Calculated properties

Crystal & Space group & Case & Functional & Remark & Result \\
\hline
SiGe & Imm2, orthorhombic & biaxially strained by -0.5% in the (001) plane & Tersoff (force field) & - & energy relative to the unstrained cell 0.621 meV/atom; mean in-plane stress, positive in tension -0.884 GPa \\
InPS4 & I-4, tetragonal & biaxially strained by +1% in the (001) plane & DFT-LDA & - & energy relative to the unstrained cell 0.153 meV/atom; mean in-plane stress, positive in tension 0.209 GPa \\
α-Co & - & biaxially strained by +0.8% in the (0001) plane & MEAM (force field) & - & energy relative to the unstrained cell 1.617 meV/atom; mean in-plane stress, positive in tension 2.870 GPa \\
rock-salt ScN & Fm-3m & +3% biaxial strain in the (111) plane & DFT-LDA & - & energy relative to the unstrained cell 29.08 meV/atom; mean in-plane stress, positive in tension 13.97 GPa \\
hexagonal-diamond Ge & P6_3/mmc, hexagonal & -0.5% [11-20] uniaxial strain & GFN1-xTB (tight binding) & - & energy relative to the unstrained cell 0.205 meV/atom; uniaxial stress, positive in tension -0.471 GPa \\
strontium rhodium tantalum oxide (Sr4RhTaO8) & C2/m, monoclinic & under +6.75% shear between [100] and [010] & SevenNet-0 (machine-learned potential) & - & energy relative to the unstrained cell 9.888 meV/atom; shear stress 3.251 GPa \\
LiFe6Ge4 & R-3m & +1.5% biaxial strain in the (0001) plane, other dimensions held & GGA-PBEsol & doubtful & energy relative to the unstrained cell 6.424 meV/atom \\
platinum palladium silicide (PtPdSi) & P-62m, hexagonal & -1.5% biaxial (0001) strain at constant perpendicular cell length & SevenNet-l3i5 (machine-learned potential) & - & energy relative to the unstrained cell 9.374 meV/atom; mean in-plane stress, positive in tension -7.060 GPa \\
Zr4TaNbMo2N8 & Fmm2, orthorhombic & +3% biaxial (001) strain at constant perpendicular cell length & PET-MAD-S 1.6 (machine-learned potential) & - & energy relative to the unstrained cell 37.44 meV/atom; mean in-plane stress, positive in tension 17.57 GPa \\
Ti3Nb2Ru5 & P2/m & -0.8% uniaxial strain along [100] & MACE-MPA-0 (machine-learned potential) & - & energy relative to the unstrained cell 0.616 meV/atom; uniaxial stress, positive in tension -1.622 GPa \\
CsTlPb2F6 & R3 & -1% biaxial strain in the (0001) plane & GGA-PBE & - & energy relative to the unstrained cell 0.758 meV/atom; mean in-plane stress, positive in tension -0.443 GPa \\
intermetallic MnFe2Co2 & Fmmm, orthorhombic & biaxially strained by +1.5% in the (001) plane & GGA-PBEsol & doubtful & energy relative to the unstrained cell 5.285 meV/atom \\
cobalt nickel silicide (CoNi2Si6) & Immm, orthorhombic & -1.5% biaxial (001) strain at constant perpendicular cell length & GFN1-xTB (tight binding) & - & energy relative to the unstrained cell 5.311 meV/atom; mean in-plane stress, positive in tension -4.270 GPa \\
LaLuAl2O6 & R32 & +2.4% biaxial strain in the (0001) plane & MACE-MPA-0 (machine-learned potential) & - & energy relative to the unstrained cell 16.95 meV/atom; mean in-plane stress, positive in tension 10.30 GPa \\
WMoS4 & P-6m2 & +1.5% biaxial strain in the (0001) plane & GGA-PBE & doubtful: it includes the strain energy of another functional's geometry & energy relative to the unstrained cell -4.164 meV/atom \\
Sc4InN5 & R-3m & -0.8% biaxial strain in the (0001) plane & GGA-PBE & - & energy relative to the unstrained cell 2.267 meV/atom; mean in-plane stress, positive in tension -3.681 GPa \\
lithium cobalt chloride (Li2CoCl4) & Cmmm, orthorhombic & ε = +1.6% along [100], all other strain components zero & PET-OMat-S (machine-learned potential) & - & energy relative to the unstrained cell 0.597 meV/atom; uniaxial stress, positive in tension 0.628 GPa \\
CuPb4Se4S4 & R3m, rhombohedral & biaxially strained by +2.4% in the (0001) plane & PET-MAD-S 1.6 (machine-learned potential) & - & energy relative to the unstrained cell 6.348 meV/atom; mean in-plane stress, positive in tension 1.527 GPa \\
aluminum arsenide (AlAs) & - & biaxially strained by +2.25% in the (001) plane & PET-OMat-S (machine-learned potential) & - & energy relative to the unstrained cell 7.471 meV/atom; mean in-plane stress, positive in tension 2.256 GPa \\
cobalt hafnium zirconium silicide (Co4HfZrSi4) & P4/mmm, tetragonal & +3.6% [110] uniaxial strain & PET-OMat-S (machine-learned potential) & - & energy relative to the unstrained cell 13.72 meV/atom; uniaxial stress, positive in tension 8.528 GPa \\
magnesium zinc oxide (MgZnO2) & Pmmn, orthorhombic & +1.2% [001] uniaxial strain & rigid-ion Morse (force field) & - & energy relative to the unstrained cell 1.103 meV/atom; uniaxial stress, positive in tension 3.144 GPa \\
TaGeSi & I4mm, tetragonal & +1.5% biaxial (001) strain at constant perpendicular cell length & PET-OMAD-S (machine-learned potential) & - & energy relative to the unstrained cell 7.509 meV/atom; mean in-plane stress, positive in tension 5.135 GPa \\
CuPt-type InAlP2 & - & +2.25% [11-20] uniaxial strain & GGA-PBE & - & energy relative to the unstrained cell 3.590 meV/atom; uniaxial stress, positive in tension 2.164 GPa \\
wurtzite InSb & - & +3% biaxial (11-20) strain at constant perpendicular cell length & DFT-LDA & - & energy relative to the unstrained cell 19.15 meV/atom; mean in-plane stress, positive in tension 2.861 GPa \\